Simulation summary

compound	space group	case	theory	effective mass of electrons [m_0]
LiCd2GaS4	#121	-	r2SCAN	0.23
C2H6Zn	#14	at 2 GPa	LDA	0.56
KLi2LaBi2	#164	-	HSE06	0.67
AlAsO4	#1	-	MGGAC	0.71